DFT results

In2Ga2AlAs5 [R3m], neutral antisite In on the As sublattice (next to 1 Al and 3 In), 40-atom cell, μ_i = μ_i(pure element) / PBE+D3(BJ) (remark: doubtful: it includes the strain energy of another functional's geometry) / energy of formation: 2.2 eV